When tetragonal Cu1 Nb2(100) surface in P4/nmm (slab thickness = 8.1 Å) is calculated with r2SCAN+SOC (remark: doubtful: it includes the strain energy of another functional's geometry), the surface energy is 2.38 J/m2. We ran PET-OMat-S (machine-learned potential) on hexagonal Ga2 Hf1 Pt4 Y1(11-20) surface in P-6m2 (slab thickness = 4.3 Å) and found that its surface energy is 1.34 J/m2. When the (001) surface of Ru6Al5P in Immm (12.5 Å film) is calculated with SevenNet-l3i5 (machine-learned potential), the surface energy is 2.34 J/m2. We ran LDA on rhombohedral Ga2 Ru2 V3(10-11) surface in R-3m (slab thickness = 10.7 Å) (remark: doubtful: it includes the strain energy of another functional's geometry) and found that its surface energy is 3.07 J/m2.